DFT results

| Formula | Space group | Method | Result |
|---|---|---|---|
| LaCd2SbO6 | R3 | a calculation of effective masses (r2SCAN on HSE06's structure, without spin-orbit coupling) | ⟨mh*⟩ 4.15 m_e; electron density-of-states effective mass 0.34 m_e; electron effective mass in the lightest direction 0.33 m_e; maximum directional electron effective mass 0.36 m_e; vertical energy gap from the conduction band edge to the next band up 2.88 eV; valence-band DOS effective mass 13.22 m_e |
| beta-HfNI | - | r2SCAN+D4, averaged at 300 K | ⟨mh*⟩ 0.72 m_e |
| Na3VSe4 | I-43m | r2SCAN, averaged at 300 K | ⟨mh*⟩ 0.747 m_e |
| AsSI | P21/c | r2SCAN+rVV10, averaged at 300 K | ⟨mh*⟩ 1.80 m_e |
| Al4CO4 | I-4 | r2SCAN, averaged at 300 K | ⟨mh*⟩ 5.41 m_e |
| CdAsP | I212121 | r2SCAN, averaged at 300 K | ⟨mh*⟩ 0.57 m_e |
| Sn2P2Se6 | R-3 | a calculation of effective masses (r2SCAN on HSE06+D3's structure, without spin-orbit coupling) | ⟨mh*⟩ 0.50 m_e; electron density-of-states effective mass 0.40 m_e; electron effective mass in the lightest direction 0.25 m_e; maximum directional electron effective mass 1.11 m_e; vertical energy gap from the conduction band edge to the next band up 1.14 eV; valence-band DOS effective mass 2.12 m_e |
| TlBa2Ta3O10 | P4/mmm | r2SCAN, averaged at 300 K | ⟨mh*⟩ 2.03 m_e |
| PbI2 | Pnma | r2SCAN+rVV10, averaged at 300 K | ⟨mh*⟩ 2.14 m_e |
| PbB4O7 | Pmn21 | r2SCAN, averaged at 300 K | ⟨mh*⟩ 1.91 m_e |
| CsHgCl3 | I4/mcm | r2SCAN+rVV10, averaged at 300 K | ⟨mh*⟩ 0.63 m_e |
| 2H-WSeS | P63mc | r2SCAN+D4, averaged at 300 K | ⟨mh*⟩ 0.75 m_e |
| ZnGa2GeO6 | R3 | a calculation of effective masses (r2SCAN on HSE06's structure, without spin-orbit coupling) | ⟨mh*⟩ 3.34 m_e; electron density-of-states effective mass 0.26 m_e; electron effective mass in the lightest direction 0.26 m_e; maximum directional electron effective mass 0.26 m_e; vertical energy gap from the conduction band edge to the next band up 3.84 eV; valence-band DOS effective mass 8.01 m_e |
| Ga2PSCl | Pmn21 | r2SCAN+D4, averaged at 300 K | ⟨mh*⟩ 0.40 m_e |
| AsTe4I | P3m1 | r2SCAN+rVV10, averaged at 300 K | ⟨mh*⟩ 0.54 m_e |
| 2H-MoTe2 | P63/mmc | r2SCAN, averaged at 300 K | ⟨mh*⟩ 1.26 m_e |
| LiSbS2 | Pna21 | r2SCAN+rVV10, averaged at 300 K | ⟨mh*⟩ 0.17 m_e |
| Sr3PbSe3S | Pm-3m | a calculation of effective masses (r2SCAN on HSE06's structure, without spin-orbit coupling) | ⟨mh*⟩ 0.19 m_e; electron density-of-states effective mass 0.72 m_e; electron effective mass in the lightest direction 0.20 m_e; maximum directional electron effective mass 0.20 m_e; vertical energy gap from the conduction band edge to the next band up 0.00 eV; valence-band DOS effective mass 0.18 m_e |
| PbSb2O6-type SrSb2O6 | P-31m | r2SCAN+rVV10, averaged at 300 K | ⟨mh*⟩ 5.02 m_e |
| KInTe2 | I4/mcm | r2SCAN+rVV10, averaged at 300 K | ⟨mh*⟩ 0.69 m_e |
| Sr2Cu2CoO2Se2 | I4/mmm | r2SCAN, averaged at 300 K | ⟨mh*⟩ 1.19 m_e |
| IrSbSe | Pca21 | r2SCAN, averaged at 300 K | ⟨mh*⟩ 0.50 m_e |
| Cu3Ge4Te2I7 | P3m1 | a calculation of effective masses (r2SCAN on HSE06+D3's structure, without spin-orbit coupling) | ⟨mh*⟩ 0.89 m_e; electron density-of-states effective mass 1.19 m_e; electron effective mass in the lightest direction 0.46 m_e; vertical energy gap from the conduction band edge to the next band up 0.00 eV; valence-band DOS effective mass 1.38 m_e; smallest principal effective mass of holes 0.59 m_e |
| Rb2PdI2Br4 | I4/mmm | r2SCAN+rVV10, averaged at 300 K | ⟨mh*⟩ 1.078 m_e |
| Rb2Cu2ZrS4 | C2/m | a calculation of effective masses (r2SCAN on HSE06's structure, without spin-orbit coupling) | ⟨mh*⟩ 0.91 m_e; electron density-of-states effective mass 0.78 m_e; electron effective mass in the lightest direction 0.31 m_e; maximum directional electron effective mass 2.57 m_e; vertical energy gap from the conduction band edge to the next band up 1.36 eV; valence-band DOS effective mass 2.23 m_e |
| PtGeTe | Pca21 | r2SCAN+rVV10, averaged at 300 K | ⟨mh*⟩ 0.23 m_e |
| ordered Ge0.8Si0.2 | I41/a | r2SCAN+rVV10, averaged at 300 K | ⟨mh*⟩ 0.24 m_e |
| KAgY2S4 | R-3m | r2SCAN, averaged at 300 K | ⟨mh*⟩ 1.798 m_e |
| Tl2MnVCl6 | Fm-3m | r2SCAN+U+rVV10, averaged at 300 K | ⟨mh*⟩ 4.12 m_e |
| Ca2Mn4As3P | P-3m1 | r2SCAN+rVV10, averaged at 300 K | ⟨mh*⟩ 0.46 m_e |
| TlSnSeCl | Pmmn | r2SCAN, averaged at 300 K | ⟨mh*⟩ 0.22 m_e |
| chalcopyrite AgGaSe2 | - | a calculation of effective masses (r2SCAN on HSE06's structure, without spin-orbit coupling) | ⟨mh*⟩ 0.61 m_e; electron density-of-states effective mass 0.10 m_e; electron effective mass in the lightest direction 0.10 m_e; maximum directional electron effective mass 0.12 m_e; vertical energy gap from the conduction band edge to the next band up 2.02 eV; valence-band DOS effective mass 0.73 m_e |